Simulation summary

According to DFT-r2SCAN, Va$_{Zn}$[0] in ZnVF$_{5}$ in C2/c (supercell of 28 atoms) has a net spin magnetic moment per cell of 6 Bohr magnetons and a largest local spin magnetic moment μ$_{spin}$ of 1.236 Bohr magnetons. According to DFT-PBEsol, v$_{Zn}$[0] in CuZn$_{2}$P$_{2}$O$_{8}$ in P$\bar{1}$ (supercell of 26 atoms) has a net spin magnetic moment per cell of 0.000 Bohr magnetons and a largest local spin magnetic moment μ$_{spin}$ of 0.000 Bohr magnetons. According to DFT-PBEsol, Va$_{S}$[0] in KVS$_{2}$O$_{8}$ in R$\bar{3}$ (supercell of 36 atoms) has a net spin magnetic moment per cell of 0.000 Bohr magnetons and a largest local spin magnetic moment μ$_{spin}$ of 1.193 Bohr magnetons. According to HSE06+D3(BJ), Sb$_{S}$ (site 2 of 3) in Ga$_{8}$Te$_{5}$S$_{3}$ in P3m1 (1 of 9 replaced) (remark: doubtful) has a net spin magnetic moment per cell of 1 Bohr magnetons. At the AM05+U level, Cu substituting for Sn (4-fold site) in Mg3CdSn2O6 in Pm (1 in 4) shows a net spin magnetic moment per cell of 1 Bohr magnetons and a largest local spin magnetic moment μ$_{spin}$ of 0.566 Bohr magnetons. At the DFT-r2SCAN level, v$_{Zn}$[0] in ZnAl$_{2}$SeTe$_{3}$ in P1 (supercell of 35 atoms) (remark: doubtful) shows a net spin magnetic moment per cell of 0.000 Bohr magnetons. At the DFT-r2SCAN level, Pb$_{As}$ in a sheet of AsP$_{3}$ (1 of 12 replaced) shows a net spin magnetic moment per cell of 1 Bohr magnetons and a largest local spin magnetic moment μ$_{spin}$ of 0.155 Bohr magnetons. According to DFT (LDA), Cd$_{Ti}$ in geikielite (MgTiO$_{3}$) (12.5% Cd-doped) has a net spin magnetic moment per cell of 2 Bohr magnetons and a largest local spin magnetic moment μ$_{spin}$ of 0.391 Bohr magnetons. At the HLE17 level, Pb$_{Tl}$ (site 2 of 2) in SrTl$_{2}$SnCl$_{6}$ in R3 (1 of 8 replaced) shows a net spin magnetic moment per cell of 1.005 Bohr magnetons and a largest local spin magnetic moment μ$_{spin}$ of 0.293 Bohr magnetons. At the DFT-r2SCAN level, Sb$_{Hf}$ in cubic HfV$_{2}$O$_{7}$ in Pa$\bar{3}$ (1 of 4 replaced) shows a net spin magnetic moment per cell of 0.926 Bohr magnetons and a largest local spin magnetic moment μ$_{spin}$ of 0.105 Bohr magnetons. According to HSE06+D3(BJ), Bi substituting for Pt (site 4 of 4) in VPt4S3Se7 in Cm (25% Bi) has a net spin magnetic moment per cell of 1.509 Bohr magnetons and a largest local spin magnetic moment μ$_{spin}$ of 1.880 Bohr magnetons. At the DFT-PBEsol level, Sb$_{i}$[0] in BaIrSbO$_{6}$ in P312 (supercell of 27 atoms) shows a net spin magnetic moment per cell of 1 Bohr magnetons and a largest local spin magnetic moment μ$_{spin}$ of 0.266 Bohr magnetons.